Calculated properties

amorphous InGaZnO4 of low density (5.53 g/cm³), O atom (bonded to 2 In and 1 Zn; 3.35 Å from the defect) at interstitial H (charge -1; as H on metal; nearest metals In at 1.9 Å, In at 2.0 Å, In at 3.6 Å, In at 3.7 Å and In at 3.7 Å) / LAK on r²SCAN geometries (remark: such values missed their lab check; a learned potential made the glass; usually not the lowest form at this charge) / ¹⁷O NMR quadrupolar coupling parameter C_Q 4.91 MHz